Simulation summary

* Ga2AlN2Sb (Cm): DFT (PBEsol) ρ 5.715 g/cc, mean NN distance 2.075 Å, a-axis lattice constant 12.52 Å, lattice parameter b 3.161 Å, lattice constant c 5.027 Å, interaxial angle β in the conventional cell 112.6 °
* FeGeN2 (P6_3/mmc): DFT (PBEsol) ρ 6.485 g/cc, mean NN distance 1.916 Å, a-axis lattice constant 2.805 Å, lattice constant c 11.76 Å, average Fe-site bond length (6 nearest neighbors) 1.916 Å
* intermetallic Mg3NbIr4 (P4/mmm): r2SCAN meta-GGA ρ 12.92 g/cc, mean NN distance 2.687 Å, a-axis lattice constant 4.389 Å, lattice constant c 6.236 Å, average Nb-site bond length (8 nearest neighbors) 2.683 Å
* β-CuAlO2: DFT (PBEsol) ρ 4.667 g/cc, mean NN distance 1.818 Å, a-axis lattice constant 5.212 Å, lattice parameter b 6.319 Å, lattice constant c 5.295 Å, average Al-site bond length (4 nearest neighbors) 1.777 Å [experiment: CuAlO2 (delafossite, R-3m): density 5.06 g/cm³]
* barium zinc silver germanide Ba4Zn3AgGe4 (I-42m): r2SCAN meta-GGA ρ 5.879 g/cc, mean NN distance 2.904 Å, a-axis lattice constant 6.455 Å, lattice constant c 15.51 Å, average Ag-site bond length (4 nearest neighbors) 2.777 Å
* Cs2Pb2I5Br (Amm2): r2SCAN meta-GGA ρ 4.857 g/cc, mean NN distance 3.276 Å, a-axis lattice constant 6.415 Å, lattice parameter b 11.96 Å, lattice constant c 12.43 Å, average distance between I and its 2 nearest neighbours 3.209 Å
* SrCaLi2HfSe5 (Cm): HSE06 hybrid DFT ρ 5.040 g/cc, mean NN distance 2.648 Å, a-axis lattice constant 13.56 Å, lattice parameter b 3.982 Å, lattice constant c 10.23 Å, interaxial angle β in the conventional cell 121.5 °
* NaIrS2 (P-3m1): r2SCAN meta-GGA ρ 6.458 g/cc, mean NN distance 2.523 Å, a-axis lattice constant 3.643 Å, lattice constant c 6.248 Å, average Na-site bond length (8 nearest neighbors) 2.935 Å
* intermetallic SrBaAgBi (F-43m): r2SCAN meta-GGA ρ 6.453 g/cc, mean NN distance 3.564 Å, a-axis lattice constant 8.231 Å, average Ba-site bond length (8 nearest neighbors) 3.564 Å
* ordered Cs0.25Rb0.75PbI3 (Pm): DFT (PBEsol) ρ 5.373 g/cc, mean NN distance 3.279 Å, a-axis lattice constant 10.33 Å, lattice parameter b 4.733 Å, lattice constant c 17.32 Å, interaxial angle β in the conventional cell 90.01 °
* BeCd2S2Se (I-4m2): r2SCAN meta-GGA ρ 4.681 g/cc, mean NN distance 2.385 Å, a-axis lattice constant 3.899 Å, lattice constant c 17.59 Å, average Be-site bond length (4 nearest neighbors) 2.213 Å
* wurtzite MnTe: HSE06 hybrid DFT (remark: not the ground state) ρ 4.584 g/cc, mean NN distance 2.778 Å, a-axis lattice constant 4.544 Å, lattice constant c 7.394 Å, average Mn-site bond length (4 nearest neighbors) 2.780 Å [experiment: a = 4.48, c = 7.32 Å (wurtzite, 298 K); MnTe (hexagonal, P63/mmc): density 6 g/cm³ (298 K)]